At the LAK on r²SCAN geometries level, an O atom (bonded to 1 In, 1 Ga and 1 Zn; 3.53 Å from the defect) at interstitial H (charge -1; as a hydroxyl; nearest metals Zn at 2.4 Å, Zn at 2.4 Å, In at 2.5 Å, Ga at 2.6 Å and In at 2.6 Å) in non-crystalline InGaZnO₄ formed by cooling at 270 kelvin per picosecond (remark: such values missed their lab check; a learned potential made the glass; metals trap two of the electrons, and in HSE06 such forms are almost never as stable as charge +1; the sign means little, as η is near 1) shows a C_Q(¹⁷O) of 5.15 MHz.